Calculated properties

trigonal vanadium tin platinum telluride VSn₂PtTe₈ (No. 156) by rev-vdW-DF2 -> density 7.328 g/cm³, mean distance to the nearest neighbour 2.862 Å, lattice constant a 4.058 Å, lattice constant c 23.91 Å, mean distance from the V site to its 6 nearest neighbours 2.768 Å
Ca3Au2Hg2Sb4 (P-3m1) by r2SCAN -> density 7.770 g/cm³, mean distance to the nearest neighbour 2.914 Å, lattice constant a 4.678 Å, lattice constant c 15.81 Å, mean distance from the Hg site to its 4 nearest neighbours 2.902 Å
rhombohedral AsSbSeTe₂ (No. 160) by r²SCAN+D3(BJ) -> density 6.212 g/cm³, mean distance to the nearest neighbour 2.869 Å, lattice constant a 4.075 Å, lattice constant c 59.19 Å, mean distance from the As site to its 6 nearest neighbours 2.838 Å
triclinic C₁₇H₁₀N₅O₈Se₄ (No. 2) by rVV10 -> density 2.286 g/cm³, mean distance to the nearest neighbour 1.253 Å, lattice constant a 9.393 Å, lattice constant b 11.14 Å, lattice constant c 11.81 Å, mean distance from the Se site to its 2 nearest neighbours 1.896 Å